Simulation summary

[r2SCAN] SnS-type PbSnSeTe monolayer with Sn and Te on top and Pb and Se on the bottom, relaxed from a polar start (remark: not checked against measurements): armchair lattice parameter a_ac = 4.541 Å, a_zigzag = 4.451 Å, distance between the top and bottom atomic planes = 2.96 Å, polar metal displacement (armchair direction) = 0.212 Å, 2D electric polarization in the plane of the sheet = 181 pC/m, electrostatic potential step ΔV (upper minus lower vacuum) = -0.546 V
[LDA] SnS-type SnGeSeTe monolayer with Ge and Te on top and Sn and Se on the bottom, relaxed from a polar start (remark: not checked against measurements): armchair lattice parameter a_ac = 4.202 Å, a_zigzag = 4.171 Å, distance between the top and bottom atomic planes = 2.87 Å, polar metal displacement (armchair direction) = 0.124 Å, 2D electric polarization in the plane of the sheet = 158 pC/m, electrostatic potential step ΔV (upper minus lower vacuum) = -0.311 V
[r2SCAN] an SnS-type monolayer of Pb2SeTe (Pb and Se above, Pb and Te below), relaxed from a polar start (remark: not checked against measurements): armchair lattice parameter a_ac = 4.602 Å, a_zigzag = 4.504 Å, distance between the top and bottom atomic planes = 3.01 Å, polar metal displacement (armchair direction) = 0.201 Å, 2D electric polarization in the plane of the sheet = 143 pC/m, electrostatic potential step ΔV (upper minus lower vacuum) = 0.141 V